{"formula": "180° domain wall on (100) in ferroelectric orthorhombic Pca2_1 HfO2 with Si substituted for Hf at the wall", "case": "tetragonal motif maintained across the boundary, polar layers not offset, defect with charge 0 at (0, 0, 0) in the paraelectric parent cell, 51 Å² of boundary per defect, boundary motion via O ions shifting inside their own cation tetrahedra", "xc": "HSE06 on r²SCAN+rVV10 geometries", "remark": "not checked against measurements; the fixed cell favours places midway through a step; depends on the cell's width", "maximum cumulative energy rise as the domain wall passes the defect, easier direction [eV]": 1.032, "highest overall energy barrier for domain-wall motion past the defect in the harder direction [eV]": 1.038}
{"formula": "Y in place of Al paired with O in place of N at the 180° domain wall on (10-10) in wurtzite AlN", "case": "the zigzag inversion boundary IDB*, charge +1, defect at (0.333, 0.667, 0) and (-0.333, 0.333, 0) of the non-polar parent's cell, one defect per 93 Å² of wall, wall moving held flat", "xc": "HSE06 on r²SCAN+rVV10 geometries", "remark": "not checked against measurements; uncorrected for its images' field, which can attract the wall", "maximum cumulative energy rise as the domain wall passes the defect, easier direction [eV]": 3.279, "highest overall energy barrier for domain-wall motion past the defect in the harder direction [eV]": 3.351}
{"formula": "Y in place of Hf paired with a vacancy of O at the 180° domain wall on (100) in polar orthorhombic (Pca21) HfO2", "case": "with the tetragonal pattern kept and the polar layers in register, charge +1, defect at (0.5, 0, 0.5) and (0.25, -0.25, 0.25) of the non-polar parent's cell, 3-fold O site, one defect per 51 Å² of wall, wall moving with oxygen staying in its cation tetrahedron", "xc": "r²SCAN+rVV10", "remark": "not checked against measurements; the wall slides freely from some places; the fixed cell favours places midway through a step; depends on the cell's width; uncorrected for its images' field, which can attract the wall", "maximum cumulative energy rise as the domain wall passes the defect, easier direction [eV]": 0.894, "highest overall energy barrier for domain-wall motion past the defect in the harder direction [eV]": 1.165}
{"formula": "missing O atom at the (010) 180° domain wall of ferroelectric orthorhombic Hf0.5Zr0.5O2 (space group Pca2₁)", "case": "for a defect in the +2 charge state on the 4-fold oxygen site at (0.25, 0.25, 0.25) of the nonpolar parent cell, one per 53 Å² of wall, cation layers alternating along c, tetragonal distortion unreversed, polar layers in registry, wall advancing without O leaving its cation tetrahedron", "xc": "r²SCAN+rVV10", "remark": "not checked against measurements; the wall slides freely from some places; uncorrected for its images' field, which can attract the wall", "maximum cumulative energy rise as the domain wall passes the defect, easier direction [eV]": 0.914, "highest overall energy barrier for domain-wall motion past the defect in the harder direction [eV]": 0.985}
{"formula": "Al substituting for Hf at a (011)-oriented head-to-tail 90° domain wall in ferroelectric orthorhombic HfO2 (Pca21)", "case": "(a,c,b) twin with b and c interchanged, q = -1, defect site (0.5, 0.5, 0) in the nonpolar reference cell, 1 defect per 74 Å² of DW, DW migration with each O staying inside its cation tetrahedron", "xc": "r²SCAN on r²SCAN+rVV10 geometries", "remark": "not checked against measurements; the periodic cell distorts the wall's potential step; the wall slides freely from some places; only estimated from the clean wall's barrier; uncorrected for its images' field, which can attract the wall", "maximum cumulative energy rise as the domain wall passes the defect, easier direction [eV]": 0.299, "highest overall energy barrier for domain-wall motion past the defect in the harder direction [eV]": 0.340}
{"formula": "180° domain wall on (010) in ferroelectric orthorhombic Pca2_1 HfO2 with N substituted for O at the wall", "case": "tetragonal order retained and polar layers in registry across the DW, defect charge -1, site (0.25, 0.75, 0.25) of the nonpolar reference cell, O site coordination 3, 1 defect/53 Å² of DW, DW propagation by intra-tetrahedral O displacement", "xc": "r²SCAN on r²SCAN+rVV10 geometries", "remark": "not checked against measurements; uncorrected for its images' field, which can attract the wall", "maximum cumulative energy rise as the domain wall passes the defect, easier direction [eV]": 0.392, "highest overall energy barrier for domain-wall motion past the defect in the harder direction [eV]": 0.394}
{"formula": "Sc_Al–O_N complex at the 180° domain wall lying in the (21-30) plane of wurtzite AlN", "case": "kinked IDB*, kink spacing 2½ cells, migrating by kink motion, charge state +1, defect at fractional coordinates (0.333, 0.667, 0) and (-0.333, 0.333, 0) of the nonpolar parent cell, one defect per 123 Å² of wall", "xc": "PBEsol on r²SCAN+rVV10 geometries", "remark": "not checked against measurements; uncorrected for its images' field, which can attract the wall", "maximum cumulative energy rise as the domain wall passes the defect, easier direction [eV]": 1.614, "highest overall energy barrier for domain-wall motion past the defect in the harder direction [eV]": 1.661}
{"formula": "Mg_Al–Hf_Al complex at a (11-20)-oriented 180° domain wall in wurtzite-phase AlN", "case": "armchair inversion domain wall kept flat as it moves, net defect charge 0, positions (0.333, 0.667, 0) and (-0.333, 0.333, -0.5) in the non-polar parent unit cell, 107 Å² of wall per defect pair", "xc": "r²SCAN+rVV10", "remark": "not checked against measurements", "maximum cumulative energy rise as the domain wall passes the defect, easier direction [eV]": 2.084, "highest overall energy barrier for domain-wall motion past the defect in the harder direction [eV]": 2.125, "domain-wall motion barrier without the defect, for the same wall area [eV]": 2.042}
{"formula": "polar orthorhombic Pca2₁ ZrO2 with Y on an Zr site paired with a vacant O site at the 180° domain wall on (010)", "case": "wall propagation by O passage through the cation plane, tetragonal mode flipped with zero polar-layer shift (local Pbca stacking), total defect charge +1, sites (0, 0, 0) and (-0.25, -0.25, -0.25) of the nonpolar prototype cell, 3-fold O site, areal pair density 1/(54 Å²)", "xc": "LDA on r²SCAN+rVV10 geometries", "remark": "not checked against measurements; a lower path may be missing; a well on the path isn't counted; uncorrected for its images' field, which can attract the wall", "maximum cumulative energy rise as the domain wall passes the defect, easier direction [eV]": 0.767, "highest overall energy barrier for domain-wall motion past the defect in the harder direction [eV]": 1.496}
{"formula": "180° domain wall on (100) in ferroelectric orthorhombic Pca2_1 Hf0.5Zr0.5O2 with La substituted for Hf at the wall", "case": "with the tetragonal pattern reversed and the polar layers in register, cations ordered in planes that alternate along c, charge -1, defect at (0, 0, 0) of the non-polar parent's cell, one defect per 51 Å² of wall, wall moving with oxygen crossing the cation plane", "xc": "HSE06 on r²SCAN+rVV10 geometries", "remark": "not checked against measurements; the wall slides freely from some places; uncorrected for its images' field, which can attract the wall", "maximum cumulative energy rise as the domain wall passes the defect, easier direction [eV]": 0.488, "highest overall energy barrier for domain-wall motion past the defect in the harder direction [eV]": 0.555}
{"formula": "B_Al–Sc_Al complex at a (21-30)-oriented 180° domain wall in wurtzite-phase AlN", "case": "kinked IDB*, kink spacing 2½ cells, migrating by kink motion, charge state 0, defect at fractional coordinates (0.333, 0.667, 0) and (-0.333, 0.333, -0.5) of the nonpolar parent cell, one defect per 82 Å² of wall", "xc": "PBEsol on r²SCAN+rVV10 geometries", "remark": "not checked against measurements", "maximum cumulative energy rise as the domain wall passes the defect, easier direction [eV]": 1.091, "highest overall energy barrier for domain-wall motion past the defect in the harder direction [eV]": 1.210, "domain-wall motion barrier without the defect, for the same wall area [eV]": 0.940}
{"formula": "scandium replacing aluminum paired with a vacancy of nitrogen at the 180-degree domain wall on (10-10) in wurtzite AlN", "case": "zigzag-type IDB*, q = +1, defect coordinates (0.333, 0.667, 0) and (-0.333, 0.333, 0) referred to the non-polar parent structure, defect coverage of one per 93 Å² of wall, planar wall displacement", "xc": "LDA on r²SCAN+rVV10 geometries", "remark": "not checked against measurements; uncorrected for its images' field, which can attract the wall", "maximum cumulative energy rise as the domain wall passes the defect, easier direction [eV]": 3.288, "highest overall energy barrier for domain-wall motion past the defect in the harder direction [eV]": 3.321}